Calculations on the gas-phase reaction Al(OH)3 → Al(OH)2 + OH with a collision-limit estimate on ωB97M-V//PBE0-D3(BJ) (remark: not checked against measurements) yield a log10 of an upper bound on the high-pressure rate constant in s⁻¹ (200 °C) of -41.5, a log10 of an upper bound on the high-pressure rate constant in s⁻¹ (300 °C) of -31.1 and a log10 of an upper bound on the high-pressure rate constant in s⁻¹ (400 °C) of -23.8. Calculations on the gas-phase reaction Ti(SiH3)4 → Ti(SiH3)3 + SiH3 with a collision-limit estimate on PBE0-D3(BJ) (remark: not checked against measurements; a species has a lower, rearranged form) yield a log10 of an upper bound on the high-pressure rate constant in s⁻¹ (200 °C) of 0.8, a log10 of an upper bound on the high-pressure rate constant in s⁻¹ (300 °C) of 3.9 and a log10 of an upper bound on the high-pressure rate constant in s⁻¹ (400 °C) of 6.1. With a collision-limit estimate on r2SCAN-D4//PBE0-D3(BJ), we obtain for the gas-phase reaction Sn(NH2)(NMe2)3 → Sn(NMe2)3 + NH2 (remark: not checked against measurements) a log10 of an upper bound on the high-pressure rate constant in s⁻¹ (200 °C) of -8.8, a log10 of an upper bound on the high-pressure rate constant in s⁻¹ (300 °C) of -4.1 and a log10 of an upper bound on the high-pressure rate constant in s⁻¹ (400 °C) of -0.8. With a collision-limit estimate on ωB97M-V//PBE0-D3(BJ), we obtain for the gas-phase reaction BCl2 → BCl + Cl (remark: not checked against measurements) a log10 of an upper bound on the high-pressure rate constant in s⁻¹ (200 °C) of -20.9, a log10 of an upper bound on the high-pressure rate constant in s⁻¹ (300 °C) of -14.6 and a log10 of an upper bound on the high-pressure rate constant in s⁻¹ (400 °C) of -10.1. With a collision-limit estimate on ωB97M(2)//PBE0-D3(BJ), we obtain for the gas-phase reaction W(vinyl)Cl5 → WCl5 + vinyl (remark: not checked against measurements; spin-orbit coupling is treated only roughly) a log10 of an upper bound on the high-pressure rate constant in s⁻¹ (200 °C) of 3.3, a log10 of an upper bound on the high-pressure rate constant in s⁻¹ (300 °C) of 6.0 and a log10 of an upper bound on the high-pressure rate constant in s⁻¹ (400 °C) of 7.9. With a collision-limit estimate on r2SCAN-D4//PBE0-D3(BJ), we obtain for the gas-phase reaction Hf(MeCp)(OMe)3 → Hf(MeCp)(OMe)2 + OMe (remark: not checked against measurements) a log10 of an upper bound on the high-pressure rate constant in s⁻¹ (200 °C) of -29.4, a log10 of an upper bound on the high-pressure rate constant in s⁻¹ (300 °C) of -20.8 and a log10 of an upper bound on the high-pressure rate constant in s⁻¹ (400 °C) of -14.8. With a collision-limit estimate on r2SCAN-D4//PBE0-D3(BJ), we obtain for the gas-phase reaction Zr(hmds)(OMe)3 → Zr(OMe)3 + hmds (hmds: bis(trimethylsilyl)amido) (remark: not checked against measurements) a log10 of an upper bound on the high-pressure rate constant in s⁻¹ (200 °C) of -25.1, a log10 of an upper bound on the high-pressure rate constant in s⁻¹ (300 °C) of -16.9 and a log10 of an upper bound on the high-pressure rate constant in s⁻¹ (400 °C) of -11.2. With a collision-limit estimate on ωB97M-V//PBE0-D3(BJ), we obtain for the gas-phase reaction TiEt(OMe)3 → Ti(OMe)3 + Et (remark: not checked against measurements) a log10 of an upper bound on the high-pressure rate constant in s⁻¹ (200 °C) of -2.2, a log10 of an upper bound on the high-pressure rate constant in s⁻¹ (300 °C) of 1.9 and a log10 of an upper bound on the high-pressure rate constant in s⁻¹ (400 °C) of 4.8. Calculations on the gas-phase reaction [BaI2]2 → 2 BaI2 with a collision-limit estimate on ωB97M(2)//PBE0-D3(BJ) (remark: not checked against measurements) yield a log10 of an upper bound on the high-pressure rate constant in s⁻¹ (200 °C) of -5.0, a log10 of an upper bound on the high-pressure rate constant in s⁻¹ (300 °C) of -0.6 and a log10 of an upper bound on the high-pressure rate constant in s⁻¹ (400 °C) of 2.5. With a collision-limit estimate on r2SCAN-D4//PBE0-D3(BJ), we obtain for the gas-phase reaction FeCpMe(CO)2 → FeCpMe(CO) + CO (remark: not checked against measurements) a log10 of an upper bound on the high-pressure rate constant in s⁻¹ (200 °C) of -0.5, a log10 of an upper bound on the high-pressure rate constant in s⁻¹ (300 °C) of 2.9 and a log10 of an upper bound on the high-pressure rate constant in s⁻¹ (400 °C) of 5.4. Calculations on the gas-phase reaction [Ge(NH2)2]2 → 2 Ge(NH2)2 with a collision-limit estimate on r2SCAN-D4//PBE0-D3(BJ) (remark: not checked against measurements) yield a log10 of an upper bound on the high-pressure rate constant in s⁻¹ (200 °C) of 10.4, a log10 of an upper bound on the high-pressure rate constant in s⁻¹ (300 °C) of 11.9 and a log10 of an upper bound on the high-pressure rate constant in s⁻¹ (400 °C) of 13.0. With a collision-limit estimate on r2SCAN-D4//PBE0-D3(BJ), we obtain for the gas-phase reaction ScCl2(NHtBu) → ScCl2 + NHtBu (remark: not checked against measurements) a log10 of an upper bound on the high-pressure rate constant in s⁻¹ (200 °C) of -23.5, a log10 of an upper bound on the high-pressure rate constant in s⁻¹ (300 °C) of -15.9 and a log10 of an upper bound on the high-pressure rate constant in s⁻¹ (400 °C) of -10.6. With a collision-limit estimate on ωB97M(2)//PBE0-D3(BJ), we obtain for the gas-phase reaction In(NMe2)2(OH) → In(NMe2)(OH) + NMe2 (remark: not checked against measurements) a log10 of an upper bound on the high-pressure rate constant in s⁻¹ (200 °C) of -6.5, a log10 of an upper bound on the high-pressure rate constant in s⁻¹ (300 °C) of -1.9 and a log10 of an upper bound on the high-pressure rate constant in s⁻¹ (400 °C) of 1.3. Calculations on the gas-phase reaction VF → V + F with a collision-limit estimate on CCSD(T)//PBE0-D3(BJ) (remark: not checked against measurements; a ground state's spin is unsure; a large T1 diagnostic; the program warned about an electronic state) yield a log10 of an upper bound on the high-pressure rate constant in s⁻¹ (200 °C) of -43.3, a log10 of an upper bound on the high-pressure rate constant in s⁻¹ (300 °C) of -33.1 and a log10 of an upper bound on the high-pressure rate constant in s⁻¹ (400 °C) of -25.9. With a collision-limit estimate on PBE0-D3(BJ), we obtain for the gas-phase reaction [Mg(SMe)2]2 → 2 Mg(SMe)2 (remark: not checked against measurements) a log10 of an upper bound on the high-pressure rate constant in s⁻¹ (200 °C) of -4.5, a log10 of an upper bound on the high-pressure rate constant in s⁻¹ (300 °C) of -0.3 and a log10 of an upper bound on the high-pressure rate constant in s⁻¹ (400 °C) of 2.5. Calculations on the gas-phase reaction BiMe2(hmds) → BiMe2 + hmds (hmds: bis(trimethylsilyl)amido) with a collision-limit estimate on r2SCAN-D4//PBE0-D3(BJ) (remark: not checked against measurements) yield a log10 of an upper bound on the high-pressure rate constant in s⁻¹ (200 °C) of -4.2, a log10 of an upper bound on the high-pressure rate constant in s⁻¹ (300 °C) of 0.1 and a log10 of an upper bound on the high-pressure rate constant in s⁻¹ (400 °C) of 3.1. With a collision-limit estimate on PBE0-D3(BJ), we obtain for the gas-phase reaction Cu(hfac)(PH3) → Cu(hfac) + PH3 (hfac: hexafluoroacetylacetonato) (remark: not checked against measurements) a log10 of an upper bound on the high-pressure rate constant in s⁻¹ (200 °C) of -0.3, a log10 of an upper bound on the high-pressure rate constant in s⁻¹ (300 °C) of 2.7 and a log10 of an upper bound on the high-pressure rate constant in s⁻¹ (400 °C) of 4.7. Calculations on the gas-phase reaction Co(guan)2 → Co(guan) + guan (guan: N,N'-diisopropyl-2-dimethylamidoguanidinato) with a collision-limit estimate on r2SCAN-D4//PBE0-D3(BJ) (remark: not checked against measurements; a ground state's spin is unsure) yield a log10 of an upper bound on the high-pressure rate constant in s⁻¹ (200 °C) of -22.1, a log10 of an upper bound on the high-pressure rate constant in s⁻¹ (300 °C) of -14.5 and a log10 of an upper bound on the high-pressure rate constant in s⁻¹ (400 °C) of -9.1. Calculations on the gas-phase reaction AlMe3(OH2) → AlMe3 + H2O with a collision-limit estimate on ωB97M-V//PBE0-D3(BJ) (remark: not checked against measurements) yield a log10 of an upper bound on the high-pressure rate constant in s⁻¹ (200 °C) of 9.6, a log10 of an upper bound on the high-pressure rate constant in s⁻¹ (300 °C) of 10.7 and a log10 of an upper bound on the high-pressure rate constant in s⁻¹ (400 °C) of 11.5. With a collision-limit estimate on CCSD(T)//PBE0-D3(BJ), we obtain for the gas-phase reaction BCpCl2 → BCpCl + Cl (remark: not checked against measurements) a log10 of an upper bound on the high-pressure rate constant in s⁻¹ (200 °C) of -37.6, a log10 of an upper bound on the high-pressure rate constant in s⁻¹ (300 °C) of -28.1 and a log10 of an upper bound on the high-pressure rate constant in s⁻¹ (400 °C) of -21.4. With a collision-limit estimate on CCSD(T)//PBE0-D3(BJ), we obtain for the gas-phase reaction MoCl2(OH)3 → MoCl(OH)3 + Cl (remark: not checked against measurements) a log10 of an upper bound on the high-pressure rate constant in s⁻¹ (200 °C) of -11.5, a log10 of an upper bound on the high-pressure rate constant in s⁻¹ (300 °C) of -6.6 and a log10 of an upper bound on the high-pressure rate constant in s⁻¹ (400 °C) of -3.2. With a collision-limit estimate on ωB97M-V//PBE0-D3(BJ), we obtain for the gas-phase reaction PMe2(OiPr) → PMe2 + OiPr (remark: not checked against measurements) a log10 of an upper bound on the high-pressure rate constant in s⁻¹ (200 °C) of -20.4, a log10 of an upper bound on the high-pressure rate constant in s⁻¹ (300 °C) of -13.4 and a log10 of an upper bound on the high-pressure rate constant in s⁻¹ (400 °C) of -8.5. With a collision-limit estimate on ωB97M(2)//PBE0-D3(BJ), we obtain for the gas-phase reaction Ru(MeCp)(dmpd) → Ru(MeCp) + dmpd (dmpd: 2,4-dimethylpentadienyl) (remark: not checked against measurements; far from the other functionals) a log10 of an upper bound on the high-pressure rate constant in s⁻¹ (200 °C) of -40.1, a log10 of an upper bound on the high-pressure rate constant in s⁻¹ (300 °C) of -29.4 and a log10 of an upper bound on the high-pressure rate constant in s⁻¹ (400 °C) of -21.9. Calculations on the gas-phase reaction Si(NMe2)3(NSi2H6) → Si(NMe2)3 + NSi2H6 (NSi2H6: disilylamido) with a collision-limit estimate on r2SCAN-D4//PBE0-D3(BJ) (remark: not checked against measurements) yield a log10 of an upper bound on the high-pressure rate constant in s⁻¹ (200 °C) of -29.4, a log10 of an upper bound on the high-pressure rate constant in s⁻¹ (300 °C) of -20.6 and a log10 of an upper bound on the high-pressure rate constant in s⁻¹ (400 °C) of -14.5.